Simulation summary

Task: estimate the PBE0-D3(BJ) result for gaseous PbCl2.
Answer: Pb-Cl distance (centre to ligand) 2.454 Å, intrinsic atomic orbital charge on the central Pb 0.83 e and Bader charge on the central Pb 1.17 e

Task: estimate the ωB97X-D3(BJ) result for gaseous PbCl4⁻ (doublet, anion of: lead tetrachloride).
Answer: Pb-Cl distance (center to ligand) 2.537 Å, smallest Cl-Pb-Cl angle 109 degrees and largest Cl-Pb-Cl angle 110 degrees